Computed values

When Co₆Fe₅Pb in Immm (on the lattice of Fe5Co6Ga) is calculated with PBEsol+DMFT, the long-time d-shell moment in the paramagnet (maximum over sites) is 2.320 μB and the maximum instantaneous local moment of a d shell is 2.600 μB.

We ran PBEsol+DMFT on CrInPt₂ in P4/mmm (+2.4% biaxial strain in the (001) plane) and found that its long-time d-shell moment in the paramagnet (maximum over sites) is 4.283 μB and its maximum instantaneous local moment of a d shell is 4.376 μB.

We ran PBEsol+DMFT on orthorhombic CaO₃V in Pnma (at 2 GPa) and found that its long-time d-shell moment in the paramagnet (maximum over sites) is 0.451 μB, its maximum instantaneous local moment of a d shell is 1.576 μB and its quasiparticle mass renormalisation is 1.706.

When CoI₃ in C2/m is calculated with PBEsol+DMFT, the long-time d-shell moment in the paramagnet (maximum over sites) is 0.054 μB and the maximum instantaneous local moment of a d shell is 1.291 μB.

When Fe₃Pt₂ in I4/mmm is calculated with PBEsol+DMFT, the long-time d-shell moment in the paramagnet (maximum over sites) is 2.253 μB and the maximum instantaneous local moment of a d shell is 2.608 μB.

When CoIn₂Ir in P4/mmm is calculated with PBEsol+DMFT, the long-time d-shell moment in the paramagnet (maximum over sites) is 0.513 μB, the maximum instantaneous local moment of a d shell is 1.437 μB and the quasiparticle mass renormalisation is 1.973.

We ran PBEsol+DMFT on FePt₅ in P4/mmm and found that its long-time d-shell moment in the paramagnet (maximum over sites) is 2.620 μB and its maximum instantaneous local moment of a d shell is 2.843 μB.

We ran PBEsol+DMFT on TiC (titanium monocarbide) in P6₃/mmc and found that its long-time d-shell moment in the paramagnet (maximum over sites) is 0.061 μB, its maximum instantaneous local moment of a d shell is 1.466 μB and its quasiparticle mass renormalisation is 1.056.

When AgBaCoNaO₈V₂ in P3m1 is calculated with PBEsol+DMFT, the long-time d-shell moment in the paramagnet (maximum over sites) is 2.783 μB and the maximum instantaneous local moment of a d shell is 2.833 μB.

When beta-chromium heminitride in P3̄1m (-2.4% uniaxial strain along [0001]) is calculated with PBEsol+DMFT, the long-time d-shell moment in the paramagnet (maximum over sites) is 0.483 μB, the maximum instantaneous local moment of a d shell is 2.066 μB and the quasiparticle mass renormalisation is 1.554.

When Fe₂MgPd₉ in I4/mmm is calculated with PBEsol+DMFT, the long-time d-shell moment in the paramagnet (maximum over sites) is 2.971 μB and the maximum instantaneous local moment of a d shell is 3.080 μB.

We ran PBEsol+DMFT on CoGa₂HgSr in P4/mmm and found that its long-time d-shell moment in the paramagnet (maximum over sites) is 0.175 μB, its maximum instantaneous local moment of a d shell is 1.367 μB and its quasiparticle mass renormalisation is 1.199.